surface reaction SiCl₂N(C(CH₃)(NCH(CH₃)₂))(CH(CH₃)₂)(ads) → iPr-amd(ads) + SiCl₂(ads) on CoSi₂(111) with Si termination, iPr-amd: N,N'-diisopropylacetamidinate
functional: harmonic transition-state theory on rev-vdW-DF2
remark: this method missed its lab check on barriers
log10(kf/s⁻¹) at 200 °C: 2.4
log10(kf/s⁻¹) at 300 °C: 4.2
log10(kf/s⁻¹) at 400 °C: 5.4
base-10 logarithm of the per-site reverse rate constant in s⁻¹ at 300 °C and unit coverages: 3.9

surface step TiBr₄* + AlI₂* → AlBrI₂* + TiBr₃* on the aluminum-terminated (110) face of Al₃Ti
functional: harmonic transition-state theory on r2SCAN+rVV10//rev-vdW-DF2
remark: the same calculation in rev-vdW-DF2 missed its lab check on barriers; may include the slab's own magnetism; the program warned about an electronic state; further bonds break past the saddle
lg(kf/s⁻¹) at 200 °C, site-normalised, unit coverages: 9.8
lg(kf/s⁻¹) at 300 °C, site-normalised, unit coverages: 10.3
lg(kf/s⁻¹) at 400 °C, site-normalised, unit coverages: 10.7
base-10 logarithm of the per-site reverse rate constant in s⁻¹ at 300 °C and unit coverages: 10.6